Simulation summary

compound, symmetry, system, method, remark, result
MoAu5, Cmmm, -, GGA-PBEsol, not the ground state, energy of formation 0.25 eV per atom
hexagonal NiSrO3, No. 194, +0.8% (11-20) biaxial strain, r²SCAN+SOC, doubtful, hole mass (harmonic mean over directions) 3.776 m_e
YCaPTe, No. 160, -, SevenNet-0 (machine-learned potential), -, bulk modulus 54 GPa
CoZrGe2, No. 129, -, GGA-PBEsol, -, bulk modulus 140 GPa
Zr3TiO8, P-43m, at 7.5 GPa, HSE, -, calculated band gap 5.29 eV
Zn2SnTe3, P-3m1, -, GGA-PBEsol, -, volume 25.0 Å³ per atom
FeWSc, No. 74, -, r²SCAN, doubtful: it includes the strain energy of another functional's geometry, energy of formation 0.08 eV per atom
Sn2GaAlBa2H2, No. 156, uniaxial strain ∥ [0001]: +2.25%, r²SCAN, -, calculated smallest direct gap 0.702 eV
Al3YN4, No. 160, -, PET-OMat-S (machine-learned potential), doubtful: the cell is unstable against strain in DFT, elastic constant C11 264.8 GPa; elastic constant C12 103.0 GPa; elastic constant C13 71.83 GPa; elastic constant C33 358.6 GPa; elastic constant C44 -34.38 GPa
Zn6Zr3HfSc2, No. 107, +2% (001) biaxial strain, r²SCAN, -, "density of states within about 0.4 eV of the Fermi level 0.655 states/eV per atom; energy relative to the unstrained cell 3.774 meV/atom; mean in-plane stress, positive in tension 1.897 GPa"
Ga5NPAs3, No. 8, at a pressure of 8 GPa, HSE, -, calculated band gap 0.98 eV
Ru5HfSi4, No. 123, -, SOGGA, -, energy of formation -0.76 eV per atom